compound  system  functional  remark  result
aqueous cleavage of the Si-C bond of SiF$_{3}$-CH$_{2}$F (a cluster model of a low-k film, as made or after a plasma) by OH⁻  plus 3 explicit H2O, etchant conc. 1 M, proceeding associatively  ωB97M-V/SMD//B3LYP-D4  this method missed its lab check; the change with temperature is unreliable  Gibbs free energy barrier at 80 °C (largest rise from the reactants or any preceding minimum) 137.5 kJ mol⁻¹; log10 k (Eyring, per bond, k in s⁻¹, 80 °C, 1 M etchant) -7.5
Ga-As bond breaking by HF(aq) in GaAs modeled as a Ga(OH)$_{2}$(H$_{2}$O)-AsH$_{2}$ cluster  pathway with the entering group first bound to the metal, at 1 M etchant with 4 more explicit waters  ωB97M-V/SMD//B3LYP-D4  this method missed its lab check; the change with temperature is unreliable; the metal has fewer neighbors than in many solids, so may react far more easily than its film; the metal may hold too few waters; ωB97M-V's barriers on metals are below measured ones  Gibbs free energy barrier at 80 °C (largest rise from the reactants or any preceding minimum) 82.5 kJ mol⁻¹; log10 k (Eyring, per bond, k in s⁻¹, 80 °C, 1 M etchant) 0.7
rupture of the silicon-silicon bond in SiH(OSiH$_{3}$)(SiH$_{3}$)-SiH$_{3}$ (a molecular model of native oxide on Si) on attack by the HF$_{2}$⁻ ion in water  plus 3 explicit H2O, etchant conc. 1 M, proceeding associatively  ωB97M-V/SMD//B3LYP-D4  this method missed its lab check; the change with temperature is unreliable  Gibbs free energy barrier at 80 °C (largest rise from the reactants or any preceding minimum) 78.6 kJ mol⁻¹; log10 k (Eyring, per bond, k in s⁻¹, 80 °C, 1 M etchant) 1.2
aqueous cleavage of the Ga-O bond of Ga(OH)2(H2O)-OIn(OH)2(H2O) (a cluster model of an oxide of In, Ga, Zn or Sn, such as IGZO or ITO) by H2O2 (keeping its O-O bond)  pathway with the entering group first bound to the metal, at 1 M etchant with 3 more explicit waters  ωB97M-V/SMD//B3LYP-D4  this method missed its lab check; the change with temperature is unreliable; the metal has fewer neighbors than in many solids, so may react far more easily than its film; the metal may hold too few waters; ωB97M-V's barriers on metals are below measured ones; forms with a further bridge, which can be much lower, were left out  Gibbs free energy barrier at 80 °C (largest rise from the reactants or any preceding minimum) 39.0 kJ mol⁻¹; log10 k (Eyring, per bond, k in s⁻¹, 80 °C, 1 M etchant) 7.1
aqueous cleavage of the Ge-O bond of Ge(GeH3)3-OH (a cluster model of germanium) by water  neat H₂O, associative path, 3 added explicit H₂O  ωB97M-V/SMD//B3LYP-D4  this method missed its lab check; the change with temperature is unreliable  Gibbs free energy barrier at 80 °C (largest rise from the reactants or any preceding minimum) 115.9 kJ mol⁻¹; per-bond log10 TST rate (rate in s⁻¹) in water alone at T = 80 °C -4.3; Gibbs free energy barrier at 160 °C (largest rise from the reactants or any preceding minimum) 129.1 kJ mol⁻¹; per-bond log10 TST rate (rate in s⁻¹) in water alone at T = 160 °C -2.6
water-induced Si–Ge bond scission in aqueous Si(GeH$_{3}$)(OH)$_{2}$-GeH$_{3}$ (a molecular model of SiGe)  neat H₂O, associative path, 6 added explicit H₂O  ωB97M-V/SMD//B3LYP-D4  this method missed its lab check; the change with temperature is unreliable; ωB97M-V's barriers for Ge and SiGe are far above those from measured etch rates  Gibbs free energy barrier at 80 °C (largest rise from the reactants or any preceding minimum) 85.7 kJ mol⁻¹; per-bond log10 TST rate (rate in s⁻¹) in water alone at T = 80 °C 0.2; Gibbs free energy barrier at 160 °C (largest rise from the reactants or any preceding minimum) 103.2 kJ mol⁻¹; per-bond log10 TST rate (rate in s⁻¹) in water alone at T = 160 °C 0.5
Si-Si bond cleavage by aqueous HF in the Si(OH)$_{3}$-Si(GeH$_{3}$)$_{3}$ cluster model of SiGe  plus 3 explicit H2O, etchant conc. 1 M, proceeding associatively  ωB97M-V/SMD//B3LYP-D4  this method missed its lab check; the change with temperature is unreliable  Gibbs free energy barrier at 80 °C (largest rise from the reactants or any preceding minimum) 69.7 kJ mol⁻¹; log10 k (Eyring, per bond, k in s⁻¹, 80 °C, 1 M etchant) 2.6
wet-etch reaction in which aqueous HF$_{2}$⁻ breaks the Si-Si bond of silicon modeled as a SiF$_{3}$-SiH$_{2}$SiH$_{3}$ cluster  plus 3 explicit H2O, etchant conc. 1 M, proceeding associatively  ωB97M-V/SMD//B3LYP-D4  this method missed its lab check; the change with temperature is unreliable  Gibbs free energy barrier at 80 °C (largest rise from the reactants or any preceding minimum) 53.5 kJ mol⁻¹; log10 k (Eyring, per bond, k in s⁻¹, 80 °C, 1 M etchant) 5.0
Si-O bond breaking by HF + H$_{3}$O⁺ (aqueous, SiO_xN_y cluster model Si(OH)$_{3}$-OSi(NH$_{2}$)$_{3}$)  reactants plus 3 explicit H2O, preformed etchant complex conc. 1 M, associative mechanism  ωB97M-V/SMD//B3LYP-D4  this method missed its lab check; the change with temperature is unreliable  Gibbs free energy barrier at 80 °C (largest rise from the reactants or any preceding minimum) 29.7 kJ mol⁻¹; log10 of the reaction rate per bond in 1/s from the Eyring equation at 80 °C with the preassociated etchant complex at 1 M 8.5
HF$_{2}$⁻-mediated Ge–O cleavage of Ge(OH)$_{3}$-OSiH$_{3}$, a cluster model of oxidized SiGe, in aqueous solution  microsolvated with 1 extra H2O, 1 mol·L⁻¹ etchant, associative (via adduct)  ωB97M-V/SMD//B3LYP-D4  this method missed its lab check; the change with temperature is unreliable; with so few waters the barrier may be far off  Gibbs free energy barrier at 80 °C (largest rise from the reactants or any preceding minimum) 32.3 kJ mol⁻¹; log10 k (Eyring, per bond, k in s⁻¹, 80 °C, 1 M etchant) 8.1
the aqueous cleavage of the Si-O bond of SiF3-OSiF3 (a cluster model of SiO2) by water (helped by H3PO4)  3 further explicit waters, etchant at 1 mol/L, associative path  ωB97M-V/SMD//B3LYP-D4  this method missed its lab check; the change with temperature is unreliable  Gibbs free energy barrier at 80 °C (largest rise from the reactants or any preceding minimum) 40.5 kJ mol⁻¹; log10 k (Eyring, per bond, k in s⁻¹, 80 °C, 1 M etchant) 6.9; Gibbs free energy barrier at 160 °C (largest rise from the reactants or any preceding minimum) 55.8 kJ mol⁻¹; log10 k (Eyring, per bond, k in s⁻¹, 160 °C, 1 M etchant) 6.2
the aqueous cleavage of the Ge-Ge bond of GeH3-GeH3 (a cluster model of germanium) by acid hydrolysis with H3O⁺  3 further explicit waters, etchant at 1 mol/L, direct path with no adduct  ωB97M-V/SMD//B3LYP-D4  this method missed its lab check; the change with temperature is unreliable; ωB97M-V's barriers for Ge and SiGe are far above those from measured etch rates  Gibbs free energy barrier at 80 °C (largest rise from the reactants or any preceding minimum) 201.8 kJ mol⁻¹; log10 k (Eyring, per bond, k in s⁻¹, 80 °C, 1 M etchant) -17.0; Gibbs free energy barrier at 160 °C (largest rise from the reactants or any preceding minimum) 214.7 kJ mol⁻¹; log10 k (Eyring, per bond, k in s⁻¹, 160 °C, 1 M etchant) -12.9
oxidation of the Ge–Si bond in the SiGe cluster model GeH$_{3}$-SiH$_{3}$ by H$_{2}$SO$_{5}$ in aqueous solution  one-step oxidation mechanism, with 3 additional explicit waters, etchant as a preformed complex at 1 M  ωB97M-V/SMD//B3LYP-D4  this method missed its lab check; the change with temperature is unreliable; ωB97M-V's barriers for Ge and SiGe are far above those from measured etch rates  Gibbs free energy barrier at 80 °C (largest rise from the reactants or any preceding minimum) 140.8 kJ mol⁻¹; log10 of the reaction rate per bond in 1/s from the Eyring equation at 80 °C with the preassociated etchant complex at 1 M -8.0; Gibbs free energy barrier at 130 °C (largest rise from the reactants or any preceding minimum) 149.3 kJ mol⁻¹; log10 of the reaction rate per bond in 1/s from the Eyring equation at 130 °C with the preassociated etchant complex at 1 M -6.4